First-principles data

1. trigonal C2 N2 Ta1 V3 (P3m1, #156): HSE06 hybrid DFT (remark: doubtful: it includes the strain energy of another functional's geometry) formation energy from the elements -0.64 eV/atom
2. trigonal Pt1 S4 Se2 Ti2 (P3m1, #156): HSE06+D3(BJ) formation energy from the elements -1.15 eV/atom
3. SrCaCd2 (Amm2): GGA-PBEsol formation energy from the elements -0.29 eV/atom
4. trigonal Br6 Ca1 Cs1 La1 (P312, #149): HSE06 hybrid DFT (remark: doubtful: it includes the strain energy of another functional's geometry) formation energy from the elements -2.25 eV/atom
5. tetragonal ordered Hf0.5Zr0.5Zn (P4mm, #99): r2SCAN meta-GGA formation energy from the elements -0.17 eV/atom
6. Cu2IrMg (P4/mmm): GGA-PBEsol formation energy from the elements -0.08 eV/atom
7. rhombohedral As1 Ge1 Li1 (R-3m, #166): BEEF-vdW formation energy from the elements -0.26 eV/atom
8. rhombohedral Ba1 F6 Ru1 (R-3m, #166): optPBE-vdW formation energy from the elements -2.80 eV/atom
9. monoclinic Ag1 In1 Mg1 Se3 (Cm, #8): r2SCAN meta-GGA formation energy from the elements -0.83 eV/atom
10. hexagonal Ir3 Re1 (P6_3/mmc, #194): mBEEF formation energy from the elements -0.15 eV/atom
11. rhombohedral Ni1 Si4 Zr1 (R-3m, #166): MS0 formation energy from the elements -0.25 eV/atom
12. tetragonal Cu3 Ni1 Ti4 (P4mm, #99): r2SCAN meta-GGA formation energy from the elements -0.19 eV/atom
13. Si2CSn (Fmm2): GGA-PBEsol formation energy from the elements 0.40 eV/atom
14. YTeH (P-6m2): MS-PBEl formation energy from the elements -1.21 eV/atom
15. rhombohedral Bi2 Se6 Sr3 (R-3m, #166): r2SCAN+D3(BJ) formation energy from the elements -1.49 eV/atom
16. trigonal Hf1 Mo3 Se2 Te6 (P3m1, #156): DFT-LDA formation energy from the elements -0.48 eV/atom
17. orthorhombic ordered SnS1.5Se0.5 (Imm2, #44): PET-OMAD-S (machine-learned potential) formation energy from the elements -0.41 eV/atom
18. trigonal Hg1 S3 Te3 Zn5 (P3m1, #156): vdW-DF3-opt1 formation energy from the elements -0.46 eV/atom
19. rhombohedral Ca1 Sc1 Se2 (R-3m, #166): r2SCAN+SOC formation energy from the elements -2.04 eV/atom
20. rhombohedral Ca1 Se2 Zn1 (R-3m, #166): GGA-PBEsol formation energy from the elements -1.17 eV/atom
21. YHfP2 (R-3m): HSE06 hybrid DFT formation energy from the elements -1.64 eV/atom
22. tetragonal Ga1 Ir2 Mo1 (P4/mmm, #123): HSE06 hybrid DFT (remark: doubtful: it includes the strain energy of another functional's geometry) formation energy from the elements -0.49 eV/atom
23. tetragonal Ni3 Sc2 Y1 (P4/mmm, #123): rev-vdW-DF2 formation energy from the elements -0.49 eV/atom
24. tetragonal aluminum arsenate (AlAsO4) (I4_1/amd, #141): MACE-MPA-0 (machine-learned potential) formation energy from the elements -1.88 eV/atom; vs measured: AlAsO4 (P3121): formation enthalpy -1431.1 kJ/mol (298.15 K)